First-principles data

We ran r2SCAN on Cr5B3 (chromium boride) [I4/mcm] and found that its G is 216 GPa and its elastic modulus is 527 GPa.